First-principles data

- monoclinic ordered Hf0.5Zr0.5SSe [P21/m]: rVV10 enthalpy of formation -1.5 eV/atom
- tetragonal Ce4Pd8CuPtGa6 [I-42m]: PBEsol enthalpy of formation -0.7 eV/atom